{"compound": "A15 V3Au", "space_group": "Pm-3n", "system": "Pd substituting for Au, 1 in 8", "method": "r2SCAN", "density of electronic states g(E) within roughly 0.4 eV on either side of the Fermi level [states/eV per atom]": 1.063, "degree of spin polarisation around EF [%]": 22.77, "total spin moment per cell [Bohr magnetons]": 15.05, "maximum spin magnetic moment on a single atom [Bohr magnetons]": 0.582}
{"compound": "YFe2GeP", "space_group": "I4mm", "system": "As substituting for P, 1 in 5", "method": "MN15-L", "density of electronic states g(E) within roughly 0.4 eV on either side of the Fermi level [states/eV per atom]": 0.601}
{"compound": "triclinic Ti₄Ta₃MoC₆", "space_group": "P1, #1", "method": "HISS+SOC", "density of electronic states g(E) within roughly 0.4 eV on either side of the Fermi level [states/eV per atom]": 0.278}
{"compound": "hexagonal NbW₄CrN₆", "space_group": "P6̄m2, #187", "method": "LDA", "remark": "not the ground state", "density of electronic states g(E) within roughly 0.4 eV on either side of the Fermi level [states/eV per atom]": 0.562, "degree of spin polarisation around EF [%]": 17.91, "maximum spin magnetic moment on a single atom [Bohr magnetons]": 1.517}
{"compound": "TaNi6Zn", "space_group": "P-6m2", "system": "Au substituting for Zn, 1 in 6", "method": "HISS", "density of electronic states g(E) within roughly 0.4 eV on either side of the Fermi level [states/eV per atom]": 0.290}
{"compound": "rhombohedral Ti₂WNb₂C₅", "space_group": "R3m, #160", "system": "tin at the niobium position (SnNb) (site 2 of 2), sublattice concentration 1/8", "method": "r2SCAN+SOC", "remark": "doubtful: the cells may differ in a second way, such as a distortion that only some of them made, so their differences needn't come from the stated change", "density of electronic states g(E) within roughly 0.4 eV on either side of the Fermi level [states/eV per atom]": 0.296}
{"compound": "trigonal Hf₃RhCu₂Al₃", "space_group": "P31m, #157", "system": "neutral antisite aluminum on the copper sublattice (AlCu), 54 atoms per supercell", "method": "r2SCAN", "density of electronic states g(E) within roughly 0.4 eV on either side of the Fermi level [states/eV per atom]": 0.521}
{"compound": "orthorhombic HfZrSn", "space_group": "Pnma, #62", "method": "OFR2", "density of electronic states g(E) within roughly 0.4 eV on either side of the Fermi level [states/eV per atom]": 0.810}
{"compound": "monoclinic Ni₄ZnO₅", "space_group": "C2/m, #12", "system": "neutral antisite zinc on the nickel sublattice (ZnNi) (site 1 of 2), 30 atoms per supercell", "method": "PBEsol", "remark": "not the ground state; doubtful: the moment doesn't fit the electron count, so bands are partly filled on this k-mesh", "density of electronic states g(E) within roughly 0.4 eV on either side of the Fermi level [states/eV per atom]": 0.483, "degree of spin polarisation around EF [%]": -15.58, "total spin moment per cell [Bohr magnetons]": 19.52, "maximum spin magnetic moment on a single atom [Bohr magnetons]": 1.477}
{"compound": "B2 VRu", "space_group": "Pm3̄m, #221", "system": "lutetium at the vanadium position (Lu_V), 6.25% Lu doping", "method": "PBEsol", "density of electronic states g(E) within roughly 0.4 eV on either side of the Fermi level [states/eV per atom]": 1.405}
{"compound": "tetragonal ordered Sc₂Mg₀.₅Zn₀.₅Ga", "space_group": "P4/mmm, #123", "method": "PBEsol", "density of electronic states g(E) within roughly 0.4 eV on either side of the Fermi level [states/eV per atom]": 0.667, "mixing enthalpy with respect to Fm3̄m Sc₂ZnGa and Fm3̄m Sc₂MgGa [meV per atom]": -0.655}
{"compound": "hexagonal LaYPd₄Al₂", "space_group": "P6̄m2, #187", "system": "cadmium at the aluminum position (CdAl), sublattice concentration 1/8", "method": "r2SCAN", "density of electronic states g(E) within roughly 0.4 eV on either side of the Fermi level [states/eV per atom]": 0.518}
{"compound": "Ag4GeSb3Te8", "space_group": "R-3m", "system": "Se substituting for Te (next to 3 Ag and 3 Sb), 12.5% Se", "method": "r2SCAN+SOC", "density of electronic states g(E) within roughly 0.4 eV on either side of the Fermi level [states/eV per atom]": 0.272}
{"compound": "Ba10Bi4O3", "space_group": "I4/mmm", "system": "In substituting for Bi (9-fold site), 1 in 8", "method": "PBEsol", "density of electronic states g(E) within roughly 0.4 eV on either side of the Fermi level [states/eV per atom]": 0.430}
{"compound": "trigonal Zr₆CN", "space_group": "P3̄1c, #163", "system": "neutral nitrogen interstitial (Nᵢ), 32 atoms per supercell", "method": "r2SCAN-L", "density of electronic states g(E) within roughly 0.4 eV on either side of the Fermi level [states/eV per atom]": 0.865}
{"compound": "trigonal In₅BN₃P₃", "space_group": "P3m1, #156", "system": "magnesium at the indium position (MgIn) (site 4 of 5), 20% Mg doping", "method": "LDA", "density of electronic states g(E) within roughly 0.4 eV on either side of the Fermi level [states/eV per atom]": 0.260}